| Compound | Symmetry | Method | Remark | Result |
|---|---|---|---|---|
| PbGe2 | Imm2 | DFT-PBEsol | - | bulk modulus B0 48 GPa |
| Ga2CuPt4Y | #123 | hybrid DFT (HSE06) | doubtful: it includes the strain energy of another functional's geometry | formation energy per atom -0.78 eV/atom |